a-In-Ga-O (cation ratio In:Ga = 1:5), O atom (bonded to 1 In and 2 Ga; to 1 In and 3 Ga without the defect; 2.46 Å from the defect) at an O vacancy (charge +2; the missing O was bonded to 1 In and 2 Ga; nearest metals Ga at 2.5 Å, In at 2.7 Å, In at 3.4 Å, Ga at 3.6 Å and Ga at 3.7 Å); r²SCAN (remark: such values missed their lab check; a learned potential made the glass; includes a lasting rearrangement of the glass); electric quadrupole coupling constant C_Q of the O-17 nucleus 5.14 MHz; asymmetry ηQ of the quadrupole coupling tensor 0.42